DFT results

Compound, Space group, Case, Functional, Remark, Result
otherwise H-terminated Si(001)-(2×1), -, "reaction SiCl3* + H* → SiCl2* + HCl(g) (elimination from an adsorbed fragment; the group's Cl leaves with the other site's H, and its Si atom bonds to that site) at neighbouring atoms of two dimers in one row (Ge-SiCl3 and Ge-H), lateral cell area of 2.36 nm²", transition-state theory on HSE06-D3(BJ)//r2SCAN+rVV10, not checked against measurements, log10 of the rate constant in s⁻¹ at 400 °C -7.7; log10 of the rate constant in s⁻¹ at 600 °C -2.7; log10 of the rate constant in s⁻¹ at 800 °C 0.4; log10 of the rate constant in s⁻¹ at 1000 °C 2.5
ZnInGaO4, "R3m, #160", "lanthanum atom occupying a zinc lattice site (La_Zn), ordered structure, +1 charge state", PBEsol, its small supercell probably lowers the symmetry, smallest eigenvalue of the on-site force-constant matrix of La 13.7 eV/Å²; on-site force constant of La along the intermediate principal axis 13.7 eV/Å²; maximum principal value of the onsite force-constant tensor Φ_ii of the lanthanum atom 21.1 eV/Å²
gaseous BMe(NMe2)2, -, name: bis(dimethylamino)(methyl)borane, B2GP-PLYP-D3(BJ)//ωB97X-D3(BJ), not checked against measurements, ionization energy (adiabatic) 7.48 eV
pristine Ru(0001), -, "tetrakis(dimethylamido)titanium adsorbed on a full inhibitor layer of aniline (bound by aniline → C6H6N* + ½ H2; 1.9 per nm²), 1.57 nm² periodic slab, gas held at 10 Pa", transition-state theory on rev-vdW-DF2//r2SCAN+rVV10, not checked against measurements; with estimated vibrations, "log10 θ_eq of the intact molecule at 250 °C, neglecting reactions -7.9"
"silanol-terminated alpha-cristobalite SiO2 (101) surface, 4.9 OH nm⁻², all single silanols", -, "etch step (*O)2(*S)SiF + HF(g) → (*O)(*S)SiF2 + *OH (HF breaking the Si-O back bond; S in place of one of the site's O neighbours), A = 1.63 nm² per surface cell", ωB97M-V//r2SCAN+rVV10, not checked against measurements, "adsorption energy of the unreacted molecule (negative = exothermic) -0.64 eV; reaction energy ΔE_r from the isolated reactants to the product 0.10 eV; reaction energy ΔE = E(product) − E(separated reactants), most favorable site found -0.28 eV"
hydroxylated m-HfO2(-111) slab with 2.3 singly coordinated and 2.3 bridge-bonded OH groups per nm² of surface, -, "surface Hf atom (bonded to 6 O, and to Cl of the adsorbate; 1.5 Å below the adsorbate-free surface's top heavy atom; one of 2 alike) beside reacted SiCl2 (split into ClSi (on Hf and O) and Cl (on Hf)), surface coverage 0.76 nm⁻²", r2SCAN ΔSCF on r2SCAN+rVV10 geometries, "its lab check passed, but had no case like this; its calibration, in a metal, may not carry over; other products may be lower; less sure for a transition metal in a compound", "Hf 4f7/2 binding energy (referenced to the vacuum level of the adsorbate-free surface, calibrated to one measured line) 21.42 eV"
dissociation of adsorbed SiHF3 into adsorbed SiHF2 and F on Rh(111), -, -, harmonic transition-state theory on optB88-vdW//rev-vdW-DF2, the same calculation in rev-vdW-DF2 missed its lab check on barriers; it probably has a faster way to split; DFT didn't follow the whole path, "decadic logarithm of the forward rate coefficient in s⁻¹ at 200 °C 2.8; decadic logarithm of the forward rate coefficient in s⁻¹ at 300 °C 4.4; decadic logarithm of the forward rate coefficient in s⁻¹ at 400 °C 5.5; common logarithm of the rate constant of the back reaction in s⁻¹ per site, at 300 °C and unit coverages 10.9; log10 γ at 300 °C, γ = reaction probability per gas-surface collision -8.3"
unpassivated (100) surface of silicon with p(2×2)-ordered asymmetric dimers, -, "etch step PF3(g) → F (on 1 Si) + PF2 (on 1 Si) (PF3 breaking its P-F bond), 1.18 nm² slab model", r2SCAN+rVV10, "its k-points omit Γ, so the gap may be too wide", HOMO level of the slab before the etch step (E_vac = 0) -5.35 eV; lowest unoccupied orbital energy of the initial slab on the absolute vacuum scale -4.91 eV